Calculations on NaCdSbS3 (C2/c) with HLE17 yield a theoretical widest band gap in the vicinity of the Fermi level of 2.325 eV and a theoretical energy separation between the highest filled and lowest empty states of 2.325 eV.